Computed values

| crystal | symmetry | theory | average volume per atom [Å³ per atom] |
|---|---|---|---|
| AgHF₂ | R3̄m | r2SCAN meta-GGA | 14.0 |
| Ag₅Cl₃IBr | Imm2 | PET-OMAD-S (machine-learned potential) | 22.1 |